1. Ti substituting for Si at the (114)[1-10] symmetric tilt grain boundary in C11b MoSi2, one solute atom per 0.81 nm²: GGA-PBEsol (remark: not checked against measurements) E_seg,min (from a substitutional site in bulk MoSi₂, negative if bound) -1.48 eV
2. C substituting for Si at the coincidence interface of tetragonal MoSi2(110) with TiN(001), substituting on the most open Si site, one solute atom per 1.06 nm², matched at 6:12 surface cells, rotated by 1.7°, TiN strained by 2.7% and -3.8%: r²SCAN (remark: not checked against measurements; an idealized interface, with no sites tried inside the TiN) energy of the segregated solute minus that of the solute on a substitutional site in bulk MoSi₂ -1.57 eV